DFT results

## monoclinic BaSi3P2S4 (C2), pair: P S
PET-MAD scaled to r²SCAN+rVV10, in a cluster expansion on structures that the potential relaxed and DFT didn't results
remark: or higher
order–disorder transition temperature from an MLIP-based cluster expansion scaled to DFT: 4000 K
temperature of complete disorder from a cluster expansion fitted to a machine-learned potential and scaled to DFT: 4000 K